Q: What does PET-OMat-S (machine-learned potential) give for Si3Yb5 [P63/mcm]?
A: The shear modulus (Hill average) is 58.57 GPa, the Young's modulus (Hill average) is 141.0 GPa, the elastic constant C11 is 179.2 GPa, the elastic constant C12 is 45.92 GPa, the elastic constant C13 is 33.38 GPa and the elastic constant C33 is 138.9 GPa.

Task: estimate the PET-OMAD-S+D3(BJ) (machine-learned potential) result for AsGeSe [C2/m].
Answer: shear modulus (Hill average) 21.31 GPa, Young's modulus (Hill average) 53.98 GPa and Poisson's ratio (Hill average) 0.266

Q: What does DFT (r2SCAN) give for ordered BaPdSe0.5S1.5 [Pm]?
A: The shear modulus (Hill average) is 17.38 GPa, the Young's modulus (Hill average) is 45.95 GPa, the energy of mixing from BaPdS2 and BaPdSe2 in the Cmcm structure is 5.495 meV/atom, the Poisson's ratio (Hill average) is 0.322, the longitudinal speed of sound in a polycrystal is 3.575 km/s and the transverse speed of sound in a polycrystal is 1.832 km/s.

Task: estimate the PET-OMat-S (machine-learned potential) result for CrPTi [P-62m].
Answer: shear modulus (Hill average) 136.8 GPa, Young's modulus (Hill average) 332.5 GPa, elastic constant C11 389.8 GPa, elastic constant C12 118.9 GPa, elastic constant C13 104.1 GPa and elastic constant C33 326.6 GPa

Q: What does MACE-MPA-0 (machine-learned potential) give for Bi3SbY4 [P2/c]?
A: The shear modulus (Hill average) is 31.09 GPa, the Young's modulus (Hill average) is 78.00 GPa and the Poisson's ratio (Hill average) is 0.254.

Task: estimate the MACE-MPA-0 (machine-learned potential) result for La2O5Pb [Pbam].
Answer: shear modulus (Hill average) 50.94 GPa, Young's modulus (Hill average) 134.4 GPa, highest zone-centre vibration of the computed cell 484.8 cm⁻¹, Poisson's ratio (Hill average) 0.319, longitudinal speed of sound in a polycrystal 4.850 km/s and transverse speed of sound in a polycrystal 2.500 km/s

Q: What does MACE-MPA-0 (machine-learned potential) give for Cu5Rh [R32]?
A: The shear modulus (Hill average) is 49.86 GPa, the Young's modulus (Hill average) is 134.7 GPa, the elastic constant C11 is 229.4 GPa, the elastic constant C12 is 135.2 GPa, the elastic constant C13 is 92.80 GPa and the elastic constant C33 is 249.2 GPa.

Task: estimate the MACE-MPA-0 (machine-learned potential) result for Ta5V4Mo [Cm].
Answer: shear modulus (Hill average) 47.39 GPa, Young's modulus (Hill average) 131.7 GPa, highest zone-centre vibration of the computed cell 212.1 cm⁻¹, energy of mixing from V9Mo and Ta9Mo in the C2/m structure 22.86 meV/atom, Poisson's ratio (Hill average) 0.389 and longitudinal speed of sound in a polycrystal 4.574 km/s

Q: What does PET-OMat-S (machine-learned potential) give for CoHfSi2 [Cmcm]?
A: The shear modulus (Hill average) is 57.24 GPa, the Young's modulus (Hill average) is 153.9 GPa, the Poisson's ratio (Hill average) is 0.345, the longitudinal speed of sound in a polycrystal is 5.354 km/s, the transverse speed of sound in a polycrystal is 2.607 km/s and the elastic Debye temperature is 357.9 K.

Task: estimate the DFT (r2SCAN) result for ordered Hg0.5Zn0.5Te [I-42d].
Answer: shear modulus (Hill average) 19.17 GPa, Young's modulus (Hill average) 50.32 GPa, elastic constant C11 60.96 GPa, elastic constant C12 37.07 GPa, elastic constant C13 36.82 GPa and elastic constant C33 59.49 GPa

Task: estimate the PET-OMat-S (machine-learned potential) result for La4Ni3Pt [Pmm2].
Answer: shear modulus (Hill average) 11.86 GPa, Young's modulus (Hill average) 33.38 GPa, highest zone-centre vibration of the computed cell 125.4 cm⁻¹, Poisson's ratio (Hill average) 0.406, longitudinal speed of sound in a polycrystal 3.034 km/s and transverse speed of sound in a polycrystal 1.204 km/s

Q: What does SevenNet-0 (machine-learned potential) give for Al2GeSe [Pmmm] (remark: doubtful)?
A: The shear modulus (Hill average) is 29.29 GPa, the Young's modulus (Hill average) is 78.91 GPa, the Poisson's ratio (Hill average) is 0.347, the longitudinal speed of sound in a polycrystal is 5.206 km/s, the transverse speed of sound in a polycrystal is 2.520 km/s and the elastic Debye temperature is 318.8 K.